r²SCAN predicts that Ir3Ge4 (iridium germanide) in Pnma, orthorhombic has a shear modulus of 79 GPa and an elastic modulus of 208 GPa.
r²SCAN gives AgCd2GaSe4 (silver cadmium gallium selenide) in I-42m, tetragonal an optical dielectric constant calculated with r2SCAN of 7.06.
r²SCAN gives Cu2InBS4 in I-4 an E_f of -0.5 eV per atom.
r²SCAN predicts that NiFeGaO4 (nickel iron gallium oxide) in P4_122, tetragonal has a calculated density of 5.75 g/cm^3, an E_compound − E_competing phases of 37 meV per atom and a cohesive energy per atom of 5.05 eV per atom.
r²SCAN+rVV10 gives Cu6ZnGe (copper zinc germanide) in P4/mmm, tetragonal an E_f of 0.0 eV per atom.
RPBE predicts that W5Si3 (tungsten silicide) in I4/mcm, tetragonal has an adsorption energy of atomic carbon at the GGA-RPBE level of 1.07 eV.
HSE06 gives NaO5SiTa in C2/c, monoclinic a calculated band gap of 5.5 eV.
r²SCAN gives L12 ScPt3 in Pm-3m a shear modulus of 97 GPa and an elastic modulus of 254 GPa.